Computed values

Crystal; Space group; Case; Functional; Result
Sr₃Nb₄O₁₂; No. 204; neutral antisite strontium on the niobium sublattice (SrNb), supercell size: 38 atoms; PBEsol; density of states within about 0.4 eV of the Fermi level 0.080 states/eV per atom
In₃AlO₆; No. 148; gallium-for-aluminum substitution (GaAl) (site 1 of 2), site fraction 1/4; r2SCAN; "calculated widest gap near the Fermi level 2.230 eV; calculated gap between filled and empty levels 2.230 eV"
MgHgS2; Pmc21; -; SevenNet-0+D3(BJ) (machine-learned potential); bulk modulus 56 GPa
Mg₂YAg; No. 216; neutral silver monovacancy (VAg), supercell size: 32 atoms; r2SCAN+SOC; density of states within about 0.4 eV of the Fermi level 0.547 states/eV per atom